Computed values

With DFT (r2SCAN), we obtain for PrInN2 in Pna21 a mean atomic volume of 18.2 Å^3/atom.

Calculations on Mo1 N1 Re1 in P3m1, no. 156 with DFT (r2SCAN) yield a mean atomic volume of 11.6 Å^3/atom.

With r2SCAN+rVV10, we obtain for Dy1 Li1 S2 in P63mc, no. 186 (remark: 4f moments left out) a net magnetization of 0.00 μB/atom.

With DFT (r2SCAN), we obtain for Au1 Br1 Hg1 S1 in P21/m, no. 11 a mean atomic volume of 28.6 Å^3/atom.